An ultrathin sheet of germanium(II) sulfide was studied in PBE, where its frequency of the lowest Γ-point optical mode (negative values denote imaginary frequencies) equals 86.22 cm⁻¹.
Ta2VC3 (tantalum vanadium carbide) [C2/m] (atomic ordering with C2/m symmetry) was studied in SCAN (remark: doubtful: it includes the strain energy of another functional's geometry), where its E_form equals -0.57 eV atom⁻¹.
Hf2ZrC2N [P3m1] (+2.4% biaxial strain in the (0001) plane, other dimensions held) was studied in SCAN, where its DOS near EF (about ±0.2 eV) equals 0.166 states/eV per atom.
An ultrathin sheet of ordered In0.5Ga0.5Se (in-plane uniaxial ε = +1.6%, ⊥ shortest lattice translation) was studied in PBE (remark: doubtful), where its VBM depth below vacuum equals 5.82 eV.
Within vdW-DF-C09, Mo3WS8 [Pmm2] (remark: doubtful) is found to have an electron band mass of 0.70 m_0.
Within GFN1-xTB (tight binding), Ge1 N4 Si2 [Pm] (uniaxial strain ∥ [001]: -1%) is found to have a volume per atom of 11.8 A^3/atom.
Within WC, Cd2InSbO2 [I4/mmm] (at 2.5 GPa) is found to have a DOS near EF (about ±0.2 eV) of 0.130 states/eV per atom.
Within r²SCAN, Ge1 Sn2 [P-3m1] (pressurized to 1.5 GPa) is found to have a DOS near EF (about ±0.2 eV) of 0.053 states/eV per atom.
Within PBE, zinc telluride ((001) in-plane biaxial strain of -0.75%) is found to have a ρ_calc of 5.465 g cm⁻³, an average nearest-neighbour interatomic distance of 2.671 Å, a smallest first-neighbour distance of tellurium of 2.671 Å, a maximum first-shell bond length around tellurium of 2.671 Å and an εzz (z normal to the (001) plane) of 0.796 %. In the lab, unstrained ZnTe (F-43m) shows a density of 5.65 g/cm³.
ferroelectric LiTaO3 [R3c] was studied in PBEsol (remark: doubtful), where its c-axis length equals 13.78 Å. Measurements on it find c = 13.784 Å (298 K).
Within PET-OMat-S (machine-learned potential), the Ag-Al compound AgAl7 [P-6m2] (remark: without LO-TO splitting) is found to have a highest-frequency Γ mode without LO–TO splitting of 304 cm⁻¹.
Within GW (G0W0@PBE), body-centered tetragonal zinc monoxide is found to have a calculated bandgap energy of 1.87 eV. Measurements on ZnO (wurtzite, P63mc) find a band gap of 3.37 eV (bulk).
ordered InP0.5As0.5 [Pm] was studied in PBEsol, where its volume per atom equals 26.8 A^3/atom.
Ti3HfCN3 [R3m] was studied in PET-OMAD-S (machine-learned potential), where its frequency of the lowest Γ-point optical mode (negative values denote imaginary frequencies) equals 120.4 cm⁻¹.
Within PBE+D3(BJ), ordered AlSe0.5S0.5 [P-6m2] ((0001) in-plane biaxial strain of +1.6%) is found to have an a-axis lattice constant of 3.697 Å, a c-axis length of 15.82 Å, a ρ_calc of 2.925 g cm⁻³, an average nearest-neighbour interatomic distance of 2.400 Å, a smallest first-neighbour distance of aluminum of 2.357 Å and a maximum first-shell bond length around aluminum of 2.567 Å.
the Nb-Ru-Ag compound Nb2Ru3Ag [R-3m] was studied in PET-OMat-S (machine-learned potential) (remark: without LO-TO splitting), where its highest-frequency Γ mode without LO–TO splitting equals 335 cm⁻¹.